- ScRhTe in F$\bar{4}$3m, no. 216: r2SCAN+rVV10 average electron effective mass 0.45 mₑ
- LiPtH$_2$ in R$\bar{3}$m, no. 166: r2SCAN meta-GGA electron-phonon resistivity at 300 K along the direction of highest conductivity 2.99 μΩ·cm, ρ$_{max}$/ρ$_{min}$ over crystal directions 182.90, electrical resistivity due to phonon scattering at 77 K, calculated with Ziman's formula and the r2SCAN functional 0.80 μΩ·cm, phonon-limited (1/ρ)(dρ/dT) at T = 300 K from r2SCAN 0.36 % per K, r2SCAN Drude scattering time τ at 300 K 34.7 fs, Drude plasma frequency calculated with r2SCAN 5.61 eV